{"formula": "Mo3GeSi5", "sg": "I4mm", "xc": "hybrid DFT (HSE06)", "density of electronic states g(E) within roughly 0.2 eV on either side of the Fermi level [states/eV per atom]": 0.046}